First-principles data

Crystal	System	Functional	Remark	Result
HN(CH3)2 bound to the silicon-terminated (10-11) face of hexagonal-phase MoSi2	-	r²SCAN+rVV10//rev-vdW-DF2	the same calculation in rev-vdW-DF2 missed its lab check	adsorption energy E_ads (negative = bound) -1.40 eV; formation energy w.r.t. CH4(g) + NH3(g) + H2(g) 0.72 eV
hydrolysis of the Si–O bond in the SiO2 cluster model Si(OH)3-OSiH3 by H2O in aqueous solution	no further explicit waters, etchant at 1 mol/L, associative path	PBE0-D3(BJ)/SMD//B3LYP-D4	this method missed its lab check; the change with temperature is unreliable	log10 of the pseudo-first-order Eyring rate constant per bond in s⁻¹ at 80 °C in pure water -8.7; log10 of the pseudo-first-order Eyring rate constant per bond in s⁻¹ at 160 °C in pure water -5.7
gaseous Sb2⁻	doublet, anion of: diantimony	ωB97X-D3(BJ)	-	zero-point energy EZP 0.018 eV; vibrational wavenumber in the harmonic approximation 291 cm⁻¹
gas-phase dissociative ionization e⁻ + AlMe(tBu) → AlMe + tBu⁺ + 2 e⁻	-	r²SCAN-D4//ωB97X-D3(BJ)	not checked against measurements	minimum energy thermochemically required for the reaction at 0 K 8.15 eV
B27 TiSi	lattice constants b < c < a	r²SCAN + Boltzmann transport with electron-phonon scattering	this method missed its lab check	phonon-limited electrical resistivity along a at 295 K 21.0 uOhm cm; ρph along the b axis at 295 K 20.2 uOhm cm; ρph along the c axis at 295 K 20.3 uOhm cm; phonon-limited electrical resistivity at 295 K from the direction-averaged conductivity 20.5 uOhm cm; phonon-limited electron mean free path at 295 K, calculated as ρλ divided by the phonon-limited resistivity 15.2 nm
amorphous Si3N4 with 4.3 NH2 and 4.3 NH per 100 Å² of surface	reaction NH2* + HCOOH → O2CH* + NH3, 1.16 nm² periodic slab, gas held at 10 Pa	transition-state theory on ωB97M-V//r²SCAN+rVV10	r2SCAN+rVV10 missed its lab check on sticking probabilities; its edge-sharing tetrahedra may be unusually reactive; one patch of a glass that a learned potential made; the slab has a lower form	Arrhenius activation energy Ea with the adsorbed state as initial state, T = 250 °C 0.91 eV; log10 of the surface reaction rate constant relative to the adsorbed state, k in s⁻¹, T = 250 °C 4.8; log10 of the reverse rate constant in s⁻¹ at 250 °C 4.6; decadic logarithm of the reaction probability per incident molecule at 250 °C -4.6
Si (Fd-3m) with As on 1.56% of the Si sites (7.7×10²⁰ cm⁻³)	periodic array of neutral dopants, at the undoped r2SCAN lattice	r2SCAN meta-GGA	not checked against measurements	theoretical strain-only band gap change ΔEg on doping 0.000 eV
AlN	boron interstitial, charge state +1	r2SCAN meta-GGA	-	B self-force constant along the softest principal axis 6.2 eV/Å²; on-site IFC of B (intermediate axis) 6.2 eV/Å²; on-site spring constant k_max of boron in the direction of greatest stiffness 77.7 eV/Å²
amorphous MoO3 with 4.1 OH per nm² (a model of molybdenum's native oxide)	reaction Hf(NMe2)4 → Hf(NMe2)3* + NMe2* (Hf(NMe2)4 = tetrakis(dimethylamido)hafnium) at a full inhibitor layer of (dimethylamino)trimethylsilane (bound by SiMe3(NMe2) + H* → SiC3H9* + C2H7N; 2.7 per nm²), 1.46 nm² cell, gas at 10 Pa	transition-state theory on rev-vdW-DF2//r²SCAN+rVV10	not checked against measurements; a surface atom is drawn up, over an unknown barrier; from a constrained structure, not a true saddle; one patch of a glass that a learned potential made; with estimated vibrations	log10 of the surface reaction rate constant relative to the adsorbed state, k in s⁻¹, T = 250 °C 1.1
gas-phase dissociation Zr(MeCp)Me(OMe)⁻ → ZrMe(OMe)⁻ + MeCp	-	ωB97M-V//ωB97X-D3(BJ)	not checked against measurements	ΔE_diss(0 K) 4.15 eV
unpassivated, adsorbate-free Si(001) surface, 2×1	reaction Ge2H6(g) → GeH3* + GeH3* (dissociative adsorption; the two halves go to facing atoms of two dimer rows) at whichever two nearby dimer atoms give the lowest path (bare Si and bare Si), surface supercell of 2.36 nm²	r²SCAN+rVV10	-	ZPE correction to the activation barrier, relative to the adsorbed state 0.00 eV; change in the transition-state energy on including ZPE, versus separated reactants 0.01 eV; change in zero-point energy on adsorption, before reaction 0.01 eV
gas-phase reaction SiMe3(iBu) → SiMe3 + iBu	-	CCSD(T)//PBE0-D3(BJ)	-	reaction enthalpy for bond cleavage at 298 K 369.7 kJ mol⁻¹